DFT results

| Crystal | Symmetry | Theory | Result |
|---|---|---|---|
| BaIn2Mg6 | P4/mmm | r2SCAN | formation energy from the elements -0.2 eV per atom |
| InPt2Y2 | P4/mbm | r2SCAN | main component Vzz of the EFG tensor at Y 6.06 ×10²¹ V/m²; Y-site field-gradient asymmetry parameter 0.18; main component Vzz of the EFG tensor at In 7.69 ×10²¹ V/m²; In-site field-gradient asymmetry parameter 0.00; size of the In NMR quadrupolar coupling CQ 144 MHz; highest ν_NQR(In) 23.9 MHz |